Q: What does ωB97M-V//ωB97X-D3(BJ) give for gas-phase H2 activation by Pt(CH3)2(CO) through oxidative addition to yield PtH2(CH3)2(CO) (remark: this method missed its lab check on transition metals' reaction enthalpies; a species has a lower, rearranged form; strong spin-orbit coupling is left out; a species is a high-lying triplet, not what would really form)?
A: The molar reaction enthalpy ΔrH at T = 298 K is 180.7 kJ/mol, the Gibbs free energy change for the reaction at 100 °C and 1 bar is 217.4 kJ/mol, the Gibbs free energy change for the reaction at 200 °C and 1 bar is 227.8 kJ/mol, the Gibbs free energy change for the reaction at 300 °C and 1 bar is 238.3 kJ/mol and the Gibbs free energy change for the reaction at 400 °C and 1 bar is 248.7 kJ/mol.

Q: What does r2SCAN-D4//ωB97X-D3(BJ) give for the silyl-transfer reaction SiF4 + Si2H6 → SiH3SiF3 + SiH3F in the gas phase (remark: not checked against measurements)?
A: The molar reaction enthalpy ΔrH at T = 298 K is 33.2 kJ/mol.

Q: What does RPBE//PBE0-D3(BJ) give for the gas-phase reaction CH3N(CH3)CH2CHNCH3 → CH3NCHCH2 + N(CH3)2 (remark: not checked against measurements)?
A: The enthalpy change for the reaction at 298 K is 213.8 kJ/mol.

Q: What does RPBE//PBE0-D3(BJ) give for the gas-phase reaction Al(CH3CH(CH2)CH3)2(N(CH3)2) → AlH(CH3CH(CH2)CH3)(N(CH3)2) + CH3C(CH2)CH3 (remark: the same calculation in ωB97M-V missed its lab check)?
A: The enthalpy change for the reaction at 298 K is 54.3 kJ/mol.

Q: What does ωB97M-V//ωB97X-D3(BJ) give for the gas-phase reaction between RuO4 and HI yielding the addition product RuO3(OH)I (remark: not checked against measurements; a species has a lower, rearranged form)?
A: The molar reaction enthalpy ΔrH at T = 298 K is 68.4 kJ/mol, the Gibbs free energy change for the reaction at 100 °C and 1 bar is 111.2 kJ/mol, the Gibbs free energy change for the reaction at 200 °C and 1 bar is 122.8 kJ/mol, the Gibbs free energy change for the reaction at 300 °C and 1 bar is 134.3 kJ/mol and the Gibbs free energy change for the reaction at 400 °C and 1 bar is 145.7 kJ/mol.

Task: estimate the r2SCAN+rVV10//PBE0-D3(BJ) result for the gas-phase reaction CoH(PF3)4 → CoH(PF3)3 + PF3 (remark: the same calculation in ωB97M-V missed its lab check).
Answer: enthalpy change for the reaction at 298 K 219.3 kJ/mol

Q: What does RPBE//PBE0-D3(BJ) give for the gas-phase reaction SiF(CH3)3 → SiF(CH2)(CH3) + CH4 (remark: not checked against measurements)?
A: The enthalpy change for the reaction at 298 K is 201.5 kJ/mol.

Q: What does r2SCAN-D4//ωB97X-D3(BJ) give for the gas-phase reaction Si(CH3)2(N(CH3)2)2 + Si(O)(OSiH3)3 → Si(CH3)2(N(CH3)2)(N(CH2)(CH3)) + Si(OH)(OSiH3)3 (second reactant: a molecular model of a non-bridging oxygen, which is an Si-O radical; surface modeled: silica) (remark: not checked against measurements)?
A: The molar reaction enthalpy ΔrH at T = 298 K is -129.4 kJ/mol.

Q: What does ωB97M-V//PBE0-D3(BJ) give for the gas-phase reaction BH2F → BHF + H (remark: not checked against measurements)?
A: The enthalpy change for the reaction at 298 K is 441.2 kJ/mol.

Q: What does r2SCAN-D4//ωB97X-D3(BJ) give for the SiH2(CH3)(N(CH3)2) + AlH(CH3)2 product channel of the gas-phase SiH3N(CH3)2 + Al(CH3)3 reaction (remark: not checked against measurements)?
A: The molar reaction enthalpy ΔrH at T = 298 K is -1.9 kJ/mol.

Q: What does r2SCAN+rVV10//PBE0-D3(BJ) give for the gas-phase reaction Hf(N(CH3)2)4 → Hf(N(CH3)2)3 + N(CH3)2 (remark: not checked against measurements)?
A: The enthalpy change for the reaction at 298 K is 364.1 kJ/mol.

Task: estimate the CCSD(T)//ωB97X-D3(BJ) result for the gas-phase abstraction SiH(CH3)3 + O → Si(CH3)3 + OH.
Answer: molar reaction enthalpy ΔrH at T = 298 K -29.5 kJ/mol